Calculated properties

| crystal | symmetry | method | calculated optical absorption onset relative to Eg [eV] | direct absorption onset at α = 10 μm⁻¹ [eV] | linear absorption coefficient (direct transitions, 589 nm) [per μm] | theoretical maximum power conversion efficiency of a 0.5 μm thick solar cell from direct absorption [%] |
|---|---|---|---|---|---|---|
| Bi3AsTe3S3 | R3m, No. 160 | r²SCAN+rVV10 shifted to the HSE06 gap | 0.07 | 1.50 | 40 | 8.8 |
| La4CmN5 | I4 | r²SCAN shifted to the HSE06 gap | 0.00 | 2.13 | 8.3 | 26.8 |